DFT results

## AuCu I
DFT-LDA results
mean density of states in a window of roughly ±0.4 eV centred on E_F: 0.284 states/eV per atom

## orthorhombic zirconium niobium phosphide ZrNb2P (space group Cmcm), neutral Zr on the Nb site (ZrNb), 24-atom simulation cell
v2-sregTM results
mean density of states in a window of roughly ±0.4 eV centred on E_F: 0.578 states/eV per atom

## monoclinic lanthanum yttrium scandium telluride La3Y2ScTe6 (space group C2/m), neutral Te monovacancy (VTe) (next to 3 La, 2 Sc and 1 Y), 36-atom simulation cell
AM05 results
mean density of states in a window of roughly ±0.4 eV centred on E_F: 0.711 states/eV per atom

## hexagonal zirconium niobium aluminum carbide ZrNbAlC (space group P6_3mc)
LDA (VWN) results
mean density of states in a window of roughly ±0.4 eV centred on E_F: 0.363 states/eV per atom

## Heusler MnCo2Sn, Nb substitutional on Sn (NbSn), site fraction 1/8
BEEF-vdW results
mean density of states in a window of roughly ±0.4 eV centred on E_F: 0.408 states/eV per atom
spin polarisation in the vicinity of the Fermi level: 50.55 %
net spin magnetisation per cell: 41.01 Bohr magnetons
maximum local spin moment: 3.380 Bohr magnetons

## trigonal V3Ag2SbS6 (space group P31m)
optB88-vdW+U results
mean density of states in a window of roughly ±0.4 eV centred on E_F: 0.552 states/eV per atom

## tetragonal zirconium palladium antimonide ZrPd6Sb (space group P4/mmm)
r2SCAN meta-GGA results
mean density of states in a window of roughly ±0.4 eV centred on E_F: 0.416 states/eV per atom

## tetragonal Sr-Mg-Sn compound SrMg6Sn2 (space group P4/mmm)
r2SCAN meta-GGA results
remark: doubtful
mean density of states in a window of roughly ±0.4 eV centred on E_F: 0.326 states/eV per atom

## hexagonal Mg-Pd-Au-Ga compound Mg3Pd2AuGa3 (space group P-62m), neutral Mg on the Pd site (MgPd), 27-atom simulation cell
r2SCAN+SOC results
remark: doubtful
mean density of states in a window of roughly ±0.4 eV centred on E_F: 0.282 states/eV per atom

## Ti4GaSiC2 (space group P-6m2)
WC results
mean density of states in a window of roughly ±0.4 eV centred on E_F: 0.377 states/eV per atom

## orthorhombic Nb-V-Ir-Au compound Nb5VIrAu (space group Pmm2)
SOGGA results
mean density of states in a window of roughly ±0.4 eV centred on E_F: 0.962 states/eV per atom
mixing enthalpy with respect to Pm-3 V6IrAu and Pm-3 Nb6IrAu: 27.33 meV atom⁻¹

## θ-TaN, Lu substitutional on Ta (LuTa), site fraction 1/18
r2SCAN+rVV10 results
mean density of states in a window of roughly ±0.4 eV centred on E_F: 0.245 states/eV per atom

## cubic Yb-Ni-Sn compound YbNi2Sn (space group Pm-3m)
AM05 results
mean density of states in a window of roughly ±0.4 eV centred on E_F: 0.631 states/eV per atom

## trigonal Zr3Ti3GeSi2 (space group P31m), vanadium substitutional on Ti, site fraction 1/9
r2SCAN+SOC results
mean density of states in a window of roughly ±0.4 eV centred on E_F: 0.626 states/eV per atom

## monoclinic Al4NAs3 (space group C2), neutral As monovacancy (VAs) (site 2 of 2), 48-atom simulation cell
r2SCAN meta-GGA results
mean density of states in a window of roughly ±0.4 eV centred on E_F: 0.145 states/eV per atom

## monoclinic Sn2GeSi (space group Pm)
r2SCAN meta-GGA results
mean density of states in a window of roughly ±0.4 eV centred on E_F: 0.062 states/eV per atom

## cubic Ag-Cu compound AgCu2 (space group Fd-3m), neutral Ag monovacancy (VAg), 24-atom simulation cell
DFT-LDA results
mean density of states in a window of roughly ±0.4 eV centred on E_F: 0.313 states/eV per atom

## monoclinic Ga-Al compound Ga5Al7 (space group C2/m)
HSE06 hybrid DFT results
mean density of states in a window of roughly ±0.4 eV centred on E_F: 0.351 states/eV per atom

## orthorhombic palladium copper selenide PdCu2Se4 (space group Imma), neutral Cu on the Se site (CuSe) (next to 2 Cu and 2 Pd), 28-atom simulation cell
HSEsol results
mean density of states in a window of roughly ±0.4 eV centred on E_F: 0.439 states/eV per atom

## monoclinic Ca6Sc2N2Bi3Sb (space group C2)
GAM results
mean density of states in a window of roughly ±0.4 eV centred on E_F: 0.145 states/eV per atom
mixing enthalpy with respect to Immm Ca3ScNSb2 and Immm Ca3ScNBi2: 2.599 meV atom⁻¹

## hexagonal Ca-Zn-Ga compound CaZn2Ga3 (space group P6/mmm), Ni substitutional on Zn (NiZn), site fraction 1/12
r2SCAN meta-GGA results
mean density of states in a window of roughly ±0.4 eV centred on E_F: 0.307 states/eV per atom

## hexagonal Ta-W compound TaW2 (space group P6_3/mmc)
rMS-RPBEl results
mean density of states in a window of roughly ±0.4 eV centred on E_F: 0.806 states/eV per atom

## tetragonal Sc-Pt-Au compound ScPtAu (space group I4mm), Ti substitutional on Sc (TiSc), x_Ti = 20%
GGA-PBEsol results
mean density of states in a window of roughly ±0.4 eV centred on E_F: 0.468 states/eV per atom

## trigonal scandium ruthenium phosphide Sc6RuP2 (space group P31m), Hf substitutional on Sc (HfSc) (11-fold site), site fraction 1/18
GGA-PBEsol results
mean density of states in a window of roughly ±0.4 eV centred on E_F: 0.969 states/eV per atom

## Fe2TlS2 (space group I4/mmm), Ni substituting for Fe, 1 in 10
HSE12 results
mean density of states in a window of roughly ±0.4 eV centred on E_F: 0.219 states/eV per atom

## tetragonal Ba-Ni-Au compound BaNi4Au8 (space group I4/mmm), neutral Ni self-interstitial (Ni_i), 26-atom simulation cell
SCAN+rVV10 results
mean density of states in a window of roughly ±0.4 eV centred on E_F: 0.909 states/eV per atom

## 1T-PdTe2, Ir substitutional on Pd (IrPd), x_Ir = 11.1%
GGA-PBEsol results
mean density of states in a window of roughly ±0.4 eV centred on E_F: 0.462 states/eV per atom

## Cr3Si-type Mo3Al
DFT-LDA results
mean density of states in a window of roughly ±0.4 eV centred on E_F: 0.447 states/eV per atom

## Pt
HSE12s results
mean density of states in a window of roughly ±0.4 eV centred on E_F: 1.234 states/eV per atom

## tetragonal lanthanum platinum zinc silicide LaPt2ZnSi (space group P4/nmm)
GGA-PBEsol results
mean density of states in a window of roughly ±0.4 eV centred on E_F: 0.690 states/eV per atom

## rhombohedral Ca-Y-Al compound CaY2Al9 (space group R-3m)
BEEF-vdW results
mean density of states in a window of roughly ±0.4 eV centred on E_F: 0.459 states/eV per atom

## WReSe3S, sheet
SCAN results
mean density of states in a window of roughly ±0.4 eV centred on E_F: 0.388 states/eV per atom